With DFT-PBEsol, we obtain for Al/Al(111), single adatom at an A-type step with alternating Al and In edge atoms (remark: the same calculation in r2SCAN+rVV10 missed its lab check on barriers; the adatom is metastable, as it's lower once it enters or rearranges the surface; the added element's arrangement is assumed) a migration barrier on the upper terrace, by hopping of 0.047 eV, an energy barrier for hops parallel to the step, at its lower edge of 0.300 eV, an energy barrier for an adatom at the upper step edge to hop down to the lower terrace of 0.603 eV, an Ehrlich-Schwoebel (ES) barrier, hopping mechanism, as descent saddle minus terrace saddle of 0.561 eV, an activation energy for step descent via the exchange mechanism, starting at the upper edge of 0.077 eV and an Ehrlich–Schwöbel barrier via atomic exchange (saddle-point energy at the step minus that on the terrace) of 0.034 eV.
With DFT-PBEsol, we obtain for an isolated Sb atom adsorbed at the B-type ledge of Ir(111) (triangular microfacet geometry) (remark: the same calculation in r2SCAN+rVV10 missed its lab check on barriers) a migration barrier on the upper terrace, by hopping of 0.310 eV, an energy barrier for hops parallel to the step, at its lower edge of 0.689 eV, an energy barrier for an adatom at the upper step edge to hop down to the lower terrace of 0.623 eV and an Ehrlich-Schwoebel (ES) barrier, hopping mechanism, as descent saddle minus terrace saddle of 0.115 eV.